DFT results

Nb5C2 (3 1 -1) (space group #15) / DFT-LDA / surface energy 3.00 J/m²